DFT results

- InGa3S4, two-dimensional structure: LDA (remark: doubtful: it includes the strain energy of another functional's geometry) mixing energy relative to isostructural GaS and InS sheets 17.47 meV atom⁻¹
- In3GaS4, two-dimensional structure: LDA (remark: doubtful: it includes the strain energy of another functional's geometry) mixing energy relative to isostructural GaS and InS sheets 15.45 meV atom⁻¹
- InGaS2, two-dimensional structure: SevenNet-0 (machine-learned potential) mixing energy relative to isostructural GaS and InS sheets 10.70 meV atom⁻¹